When an isolated Ca⁰–La⁰ atom pair (lowest of the calculated electronic states) is calculated with scalar-relativistic r2SCAN, the relative energy E_rel of the second-lowest vs. the lowest electronic configuration found at 1.4 Å is 0.41 eV, the relative energy E_rel of the second-lowest vs. the lowest electronic configuration found at 1.5 Å is 0.10 eV, the relative energy E_rel of the second-lowest vs. the lowest electronic configuration found at 1.6 Å is 0.37 eV, the relative energy E_rel of the second-lowest vs. the lowest electronic configuration found at 1.8 Å is 0.55 eV, the relative energy E_rel of the second-lowest vs. the lowest electronic configuration found at 2 Å is 0.35 eV and the relative energy E_rel of the second-lowest vs. the lowest electronic configuration found at 2.2 Å is 0.16 eV.
We ran scalar-relativistic r2SCAN on an isolated pair of neutral Be and Y atoms (lowest electronic state found) and found that its relative energy E_rel of the second-lowest vs. the lowest electronic configuration found at 1.1 Å is 0.36 eV, its relative energy E_rel of the second-lowest vs. the lowest electronic configuration found at 1.2 Å is 0.33 eV, its relative energy E_rel of the second-lowest vs. the lowest electronic configuration found at 1.3 Å is 0.35 eV, its relative energy E_rel of the second-lowest vs. the lowest electronic configuration found at 1.4 Å is 0.45 eV, its relative energy E_rel of the second-lowest vs. the lowest electronic configuration found at 1.5 Å is 0.62 eV and its relative energy E_rel of the second-lowest vs. the lowest electronic configuration found at 1.6 Å is 0.35 eV.
When an isolated pair of neutral V and Pt atoms (lowest electronic state found) is calculated with scalar-relativistic r2SCAN, the relative energy E_rel of the second-lowest vs. the lowest electronic configuration found at 0.35 Å is 0.73 eV, the relative energy E_rel of the second-lowest vs. the lowest electronic configuration found at 0.45 Å is 0.28 eV, the relative energy E_rel of the second-lowest vs. the lowest electronic configuration found at 0.5 Å is 0.51 eV, the relative energy E_rel of the second-lowest vs. the lowest electronic configuration found at 0.7 Å is 0.62 eV, the relative energy E_rel of the second-lowest vs. the lowest electronic configuration found at 0.9 Å is 0.10 eV and the relative energy E_rel of the second-lowest vs. the lowest electronic configuration found at 1 Å is 0.10 eV.
When an isolated pair of neutral Na and Pt atoms (lowest electronic state found) is calculated with scalar-relativistic r2SCAN, the relative energy E_rel of the second-lowest vs. the lowest electronic configuration found at 0.9 Å is 0.07 eV, the relative energy E_rel of the second-lowest vs. the lowest electronic configuration found at 1 Å is 0.13 eV, the relative energy E_rel of the second-lowest vs. the lowest electronic configuration found at 1.1 Å is 0.25 eV, the relative energy E_rel of the second-lowest vs. the lowest electronic configuration found at 1.2 Å is 0.66 eV, the relative energy E_rel of the second-lowest vs. the lowest electronic configuration found at 1.8 Å is 0.52 eV and the relative energy E_rel of the second-lowest vs. the lowest electronic configuration found at 2 Å is 0.12 eV.
We ran scalar-relativistic r2SCAN on an isolated pair of neutral Zn and Os atoms (lowest electronic state found) and found that its relative energy E_rel of the second-lowest vs. the lowest electronic configuration found at 0.7 Å is 0.90 eV, its relative energy E_rel of the second-lowest vs. the lowest electronic configuration found at 0.8 Å is 0.85 eV, its relative energy E_rel of the second-lowest vs. the lowest electronic configuration found at 0.9 Å is 0.86 eV, its relative energy E_rel of the second-lowest vs. the lowest electronic configuration found at 1 Å is 0.93 eV, its relative energy E_rel of the second-lowest vs. the lowest electronic configuration found at 1.3 Å is 0.40 eV and its relative energy E_rel of the second-lowest vs. the lowest electronic configuration found at 1.4 Å is 0.32 eV.
When an isolated Ne⁰–Cl⁰ atom pair (lowest of the calculated electronic states) is calculated with scalar-relativistic r2SCAN, the relative energy E_rel of the second-lowest vs. the lowest electronic configuration found at 0.4 Å is 0.02 eV, the relative energy E_rel of the second-lowest vs. the lowest electronic configuration found at 0.45 Å is 0.71 eV, the relative energy E_rel of the second-lowest vs. the lowest electronic configuration found at 2 Å is 0.99 eV, the relative energy E_rel of the second-lowest vs. the lowest electronic configuration found at 2.2 Å is 0.53 eV, the relative energy E_rel of the second-lowest vs. the lowest electronic configuration found at 2.4 Å is 0.28 eV and the relative energy E_rel of the second-lowest vs. the lowest electronic configuration found at 2.6 Å is 0.14 eV.
We ran scalar-relativistic r2SCAN on an isolated Ca⁰–Nb⁰ atom pair (lowest of the calculated electronic states) and found that its relative energy E_rel of the second-lowest vs. the lowest electronic configuration found at 1.1 Å is 0.53 eV, its relative energy E_rel of the second-lowest vs. the lowest electronic configuration found at 1.2 Å is 0.44 eV, its relative energy E_rel of the second-lowest vs. the lowest electronic configuration found at 1.4 Å is 0.30 eV, its relative energy E_rel of the second-lowest vs. the lowest electronic configuration found at 1.5 Å is 0.42 eV, its relative energy E_rel of the second-lowest vs. the lowest electronic configuration found at 1.6 Å is 0.21 eV and its relative energy E_rel of the second-lowest vs. the lowest electronic configuration found at 1.8 Å is 0.03 eV.
When an isolated Al⁰–Rb⁰ atom pair (lowest of the calculated electronic states) is calculated with scalar-relativistic r2SCAN, the relative energy E_rel of the second-lowest vs. the lowest electronic configuration found at 0.7 Å is 0.58 eV, the relative energy E_rel of the second-lowest vs. the lowest electronic configuration found at 0.8 Å is 0.30 eV, the relative energy E_rel of the second-lowest vs. the lowest electronic configuration found at 0.9 Å is 0.09 eV, the relative energy E_rel of the second-lowest vs. the lowest electronic configuration found at 1 Å is 0.18 eV, the relative energy E_rel of the second-lowest vs. the lowest electronic configuration found at 1.1 Å is 0.86 eV and the relative energy E_rel of the second-lowest vs. the lowest electronic configuration found at 2.4 Å is 0.70 eV.
When an isolated He⁰–Cr⁰ atom pair (lowest of the calculated electronic states) is calculated with scalar-relativistic r2SCAN, the relative energy E_rel of the second-lowest vs. the lowest electronic configuration found at 0.6 Å is 0.17 eV, the relative energy E_rel of the second-lowest vs. the lowest electronic configuration found at 0.7 Å is 0.19 eV, the relative energy E_rel of the second-lowest vs. the lowest electronic configuration found at 0.8 Å is 0.65 eV, the relative energy E_rel of the second-lowest vs. the lowest electronic configuration found at 0.9 Å is 0.93 eV, the relative energy E_rel of the second-lowest vs. the lowest electronic configuration found at 1 Å is 0.68 eV and the relative energy E_rel of the second-lowest vs. the lowest electronic configuration found at 1.1 Å is 0.32 eV.
When an isolated Kr⁰–Re⁰ atom pair (lowest of the calculated electronic states) is calculated with scalar-relativistic r2SCAN, the relative energy E_rel of the second-lowest vs. the lowest electronic configuration found at 2.6 Å is 0.84 eV and the relative energy E_rel of the second-lowest vs. the lowest electronic configuration found at 2.8 Å is 0.91 eV.
We ran scalar-relativistic r2SCAN on a system of two uncharged Ba atoms in free space (lowest of the calculated electronic states) and found that its relative energy E_rel of the second-lowest vs. the lowest electronic configuration found at 1 Å is 0.30 eV, its relative energy E_rel of the second-lowest vs. the lowest electronic configuration found at 1.1 Å is 0.24 eV, its relative energy E_rel of the second-lowest vs. the lowest electronic configuration found at 1.2 Å is 0.10 eV, its relative energy E_rel of the second-lowest vs. the lowest electronic configuration found at 1.4 Å is 0.11 eV, its relative energy E_rel of the second-lowest vs. the lowest electronic configuration found at 1.5 Å is 0.40 eV and its relative energy E_rel of the second-lowest vs. the lowest electronic configuration found at 1.6 Å is 0.20 eV.
When an isolated pair of neutral He and Hf atoms (lowest electronic state found) is calculated with scalar-relativistic r2SCAN, the relative energy E_rel of the second-lowest vs. the lowest electronic configuration found at 2.2 Å is 0.15 eV, the relative energy E_rel of the second-lowest vs. the lowest electronic configuration found at 2.4 Å is 0.10 eV, the relative energy E_rel of the second-lowest vs. the lowest electronic configuration found at 2.6 Å is 0.06 eV, the relative energy E_rel of the second-lowest vs. the lowest electronic configuration found at 2.8 Å is 0.02 eV and the relative energy E_rel of the second-lowest vs. the lowest electronic configuration found at 3.25 Å is 0.02 eV.
When an isolated P⁰–Mn⁰ atom pair (lowest of the calculated electronic states) is calculated with scalar-relativistic r2SCAN, the relative energy E_rel of the second-lowest vs. the lowest electronic configuration found at 1.3 Å is 0.10 eV, the relative energy E_rel of the second-lowest vs. the lowest electronic configuration found at 1.4 Å is 0.01 eV, the relative energy E_rel of the second-lowest vs. the lowest electronic configuration found at 1.5 Å is 0.06 eV, the relative energy E_rel of the second-lowest vs. the lowest electronic configuration found at 1.6 Å is 0.20 eV, the relative energy E_rel of the second-lowest vs. the lowest electronic configuration found at 1.8 Å is 0.47 eV and the relative energy E_rel of the second-lowest vs. the lowest electronic configuration found at 2 Å is 0.59 eV.
When an isolated H⁰–Ru⁰ atom pair (lowest of the calculated electronic states) is calculated with scalar-relativistic r2SCAN, the relative energy E_rel of the second-lowest vs. the lowest electronic configuration found at 0.6 Å is 0.82 eV, the relative energy E_rel of the second-lowest vs. the lowest electronic configuration found at 0.7 Å is 0.81 eV, the relative energy E_rel of the second-lowest vs. the lowest electronic configuration found at 0.8 Å is 0.74 eV, the relative energy E_rel of the second-lowest vs. the lowest electronic configuration found at 0.9 Å is 0.64 eV, the relative energy E_rel of the second-lowest vs. the lowest electronic configuration found at 1 Å is 0.54 eV and the relative energy E_rel of the second-lowest vs. the lowest electronic configuration found at 1.1 Å is 0.44 eV.
We ran scalar-relativistic r2SCAN on an isolated Cu⁰–Se⁰ atom pair (lowest of the calculated electronic states) and found that its relative energy E_rel of the second-lowest vs. the lowest electronic configuration found at 0.25 Å is 0.79 eV, its relative energy E_rel of the second-lowest vs. the lowest electronic configuration found at 0.35 Å is 0.92 eV, its relative energy E_rel of the second-lowest vs. the lowest electronic configuration found at 0.4 Å is 0.98 eV, its relative energy E_rel of the second-lowest vs. the lowest electronic configuration found at 0.5 Å is 0.78 eV, its relative energy E_rel of the second-lowest vs. the lowest electronic configuration found at 1.1 Å is 0.19 eV and its relative energy E_rel of the second-lowest vs. the lowest electronic configuration found at 1.2 Å is 0.42 eV.
When an isolated Kr⁰–Zr⁰ atom pair (lowest of the calculated electronic states) is calculated with scalar-relativistic r2SCAN, the relative energy E_rel of the second-lowest vs. the lowest electronic configuration found at 1.6 Å is 0.19 eV, the relative energy E_rel of the second-lowest vs. the lowest electronic configuration found at 1.8 Å is 0.12 eV, the relative energy E_rel of the second-lowest vs. the lowest electronic configuration found at 2 Å is 0.14 eV, the relative energy E_rel of the second-lowest vs. the lowest electronic configuration found at 2.2 Å is 0.07 eV, the relative energy E_rel of the second-lowest vs. the lowest electronic configuration found at 2.4 Å is 0.22 eV and the relative energy E_rel of the second-lowest vs. the lowest electronic configuration found at 2.6 Å is 0.24 eV.